First-principles data

HSE run on Ba6In4AsP7 in P1, triclinic (remark: doubtful: it includes the strain energy of another functional's geometry) finished: energy of mixing from Ba3In2P4 and Ba3In2As4 in the C2/c structure = -3.062 meV/atom